Calculations on adsorbed CF2 on Si(111):H with every surface Si site bearing one H (0.87 intact molecules per nm²) with r2SCAN+rVV10 (remark: not checked against measurements; at best metastable, as a reacted form is lower in r2SCAN+rVV10) yield an adsorbate binding energy E_b (more negative = stronger binding) of -0.12 eV. With HISS + transition-state theory with a kT/h prefactor, we obtain for O vacancy near the amorphous SiO2/amorphous InGaZnO4 interface (model 2) (1.8 Å into the amorphous SiO2 from interface 1, total charge +1, reaction: among the atoms of Si-H-Si, a step that breaks In-O, In-O, Zn-O, O-Si and Si-H and forms In-O, In-O, Si-Si and O-H) (remark: one path at one site in one model; a more direct path may be much lower; more than one step, with one saddle converged; not checked against measurements) a log₁₀ of the forward reaction rate (s⁻¹) including zero-point energy at 125 °C of -34.8 and a log₁₀ of the forward reaction rate (s⁻¹) including zero-point energy at 400 °C of -15.1.